Calculated properties

At the r²SCAN+rVV10 level, Tl₂IF₅ (space group No. 2) shows a layer exfoliation energy of 26.0 meV/Å², an E_exf per atom of 85 meV per atom and a monolayer ionization energy of 6.06 eV.
According to r2SCAN meta-GGA, a (112̄0)-oriented Zr₆PdBi₂ surface (space group No. 189) (outermost layer 2 Zr, subsurface PdBi₂) has a vacuum work function of 3.3 eV.
At the r2SCAN meta-GGA level, a (100)-oriented LiAsO₃ surface (space group No. 15) (outermost layer a half-occupied layer of Li, subsurface O, from the bulk band edges) shows an ionisation energy of 6.8 eV.
At the r²SCAN+U level, a random solid solution of LuNi₀.₂₅Cr₀.₇₅O₃ (space group No. 62) shows an average volume per atom of 11 Å3/atom.